Q: What does PBEsol give for ordered W0.6Mo0.4 (100) (#12) (19.5 Å film) (remark: doubtful: it includes the strain energy of another functional's geometry)?
A: The γ_surf is 3.68 J/m^2.